Cu2InGaSe4 in I-4; HSE06; computed band gap 2.31 eV
Rh4Cu2In2BC in I4/mmm, +6.75% shear strain between [110] and [001]; HSE12; computed band gap 0.00 eV
tetragonal CBrN in P4/nmm; HSE06+D3; computed band gap 6.55 eV
rhombohedral Na3VTe4 in R3m, at 3 GPa; HSE06; computed band gap 0.68 eV